- SnSi3C4 (Pmm2): DFT (PBEsol) directional harmonic mean hole mass ⟨1/mh*⟩⁻¹ 0.612 m0, polycrystalline shear modulus in the Voigt-Reuss-Hill approximation 150.3 GPa, Young's modulus E in the Hill approximation 359.4 GPa, Hill-averaged Poisson ratio 0.195, empirically predicted hardness HV 22.70 GPa
- W2SSe3, two-dimensional crystal, in-plane uniaxial ε = +3%, ⊥ shortest lattice translation: GFN1-xTB (tight binding) directional harmonic mean hole mass ⟨1/mh*⟩⁻¹ 0.774 m0, E_strain 8.667 meV per atom, uniaxial stress (tension positive) 2.901 N/m
- Cd3ZnSe4 (P3m1), -1.5% (0001) biaxial strain: PBE+D3(BJ) directional harmonic mean hole mass ⟨1/mh*⟩⁻¹ 0.202 m0
- Al2ZrO5 (Cmcm): mBJ directional harmonic mean hole mass ⟨1/mh*⟩⁻¹ 1.458 m0
- brannerite-type zinc metavanadate, ε_[010] = -2.4%, uniaxial: DFT-LDA directional harmonic mean hole mass ⟨1/mh*⟩⁻¹ 1.123 m0, E_strain 3.763 meV per atom, axial stress under uniaxial loading (tensile positive) -4.665 GPa
- Mg4As2O9 (P-3), under an applied pressure of 2 GPa: DFT (r2SCAN) (remark: doubtful) directional harmonic mean hole mass ⟨1/mh*⟩⁻¹ 2.415 m0
- K6ZnS4 (P6_3mc), ε_[11-20] = -1.5%, uniaxial: DFT-LDA (remark: doubtful) directional harmonic mean hole mass ⟨1/mh*⟩⁻¹ 1.318 m0
- TiSiO4 (titanium orthosilicate) (F-43m): PBE+U (remark: doubtful) directional harmonic mean hole mass ⟨1/mh*⟩⁻¹ 1.671 m0
- InGaAlP3 (P3m1): DFT (PBEsol) directional harmonic mean hole mass ⟨1/mh*⟩⁻¹ 0.236 m0, polycrystalline shear modulus in the Voigt-Reuss-Hill approximation 41.98 GPa, Young's modulus E in the Hill approximation 106.8 GPa, C11 140.2 GPa, C12 49.19 GPa
- Sc3AlN4 (P-43m), ε_[110] = -1.5%, uniaxial: DFT (r2SCAN) directional harmonic mean hole mass ⟨1/mh*⟩⁻¹ 2.135 m0, E_strain 1.578 meV per atom, axial stress under uniaxial loading (tensile positive) -2.421 GPa
- TiCl4 (P2/c): optB88-vdW (remark: doubtful) directional harmonic mean hole mass ⟨1/mh*⟩⁻¹ 2.336 m0
- NaYSi2O6 (P4/mmm): DFT (PBEsol) (remark: doubtful) directional harmonic mean hole mass ⟨1/mh*⟩⁻¹ 0.910 m0